DFT-PBEsol gives an In-on-Si substitution (next to 4 Ge) in SiGe (P-6m2) (25% In) (remark: doubtful) a net μ_spin per cell of 0.192 μB and a largest single-site spin moment (m_max) of 0.037 μB.
DFT-PBEsol predicts that a (110) film of Zr2PtCu (about 9 Å thick, with Ag for the outermost Cu) has a work function Φ of 3.85 eV.
DFT (LDA) gives TiSnS4 (C2/m) a DOS within ~0.2 eV of E_F of 0.202 states/eV per atom.
DFT-PBEsol gives SnSi3S4Se4 (P1) a cell volume per atom of 25.1 Å³ per atom.
DFT-PBE predicts that Al6SbP2As3 (Cm) (remark: doubtful) has a m_h* (harmonic average over directions) of 0.273 m_0.
DFT-PBE gives the (010) surface of FeAsS (P21/c) (11.2 Å film) (remark: doubtful) an IP of 4.78 eV.
DFT-PBEsol gives the B2 RuSi (1 1 0) surface (16.5 Å film) a γ_surf of 1.87 J m-2.
PBE+D3(BJ) gives BaAu2 (P6/mmm) (remark: doubtful) a DOS within ~0.2 eV of E_F of 0.312 states/eV per atom.
TPSS gives the neutral Ga vacancy in ScInGaN3 (Imm2) (under -2.4% of biaxial strain in the (001) plane ({001} on the underlying tetragonal axes), 30-atom cell, from the pure elements) (remark: doubtful: it includes the strain energy of another functional's geometry) a formation energy E_f of 7.19 eV.
DFT (LDA) gives a sheet of Ga2SeS (remark: doubtful) an EA of 4.09 eV.
DFT-PBEsol predicts that the CoNiB2 (1 1 0) surface (Amm2) (6.2 Å film) has a mean distance to the closest neighbouring atom of 1.913 angstrom, a separation of the film's two opposite outermost atomic planes of 5.021 angstrom and a shortest nearest-neighbor distance of 1.777 angstrom.
GW (G0W0@PBEsol) gives YInZn2Si2N6 (P1) a calculated band-gap energy of 2.96 eV.
DFT (LDA) gives the InAl2P2As (11-20) surface (P3m1) (8.0 Å film) an EA of 4.28 eV.
PBEsol+D3(BJ) gives the GeSiO4 (1 1 0) surface (I41md) (4.3 Å film) (remark: doubtful: it includes the strain energy of another functional's geometry) a γ_surf of 1.52 J m-2.
PET-OMat-S (machine-learned potential) gives Hg4SeS3 (Pmm2) a Debye temperature from elastic wave velocities of 166.6 K.
DFT-r2SCAN gives the HfSnO4 (1 0 0) surface (Cmmm) (13.6 Å film) a calculated band-gap energy of 2.05 eV.
DFT-r2SCAN predicts that CsRbPdBiAs (Amm2) has a calculated band-gap energy of 0.79 eV.
DFT-PBEsol predicts that a 2D slab of W3TeS5 has a max. Γ phonon freq. (computed cell) of 421.9 cm-1.
DFT-PBEsol gives the (111) surface of L12 MnNi3 (Pm-3m) (6.2 Å film) (remark: doubtful: it includes the strain energy of another functional's geometry) a γ_surf of 2.80 J m-2.
DFT-HSE06 predicts that the hexagonal diamond Si (0001) surface (P63/mmc) (15.9 Å film, hydrogen-capped) has a calculated lowest direct band-gap energy E_dir of 1.897 eV. When bulk Si (Fd-3m) is measured, the smallest direct gap is 3.5 eV (single crystal, approximate).
DFT-PBEsol predicts that an O-on-N substitution (site 1 of 2) in β-Si3N4 (P63/m) (1 in 16) has a substitutional energy of 1.14 eV.
MEAM (force field) predicts that the MnFeNi2 (1 1 0) surface (Pmmm) (6.3 Å film) has a γ_surf of 1.74 J m-2.
optB88-vdW predicts that D011 NiAl3 (remark: doubtful: it includes the strain energy of another functional's geometry) has a ΔE_f of -0.41 eV/atom. As measured, it has a formation enthalpy of -36 kcal/mol (orthorhombic, 298 K).
DFT (LDA) predicts that an Al-on-Cu substitution in SnCuO2 (P4mm) (1 in 8) has a DOS within ~0.4 eV of E_F of 0.311 states/eV per atom.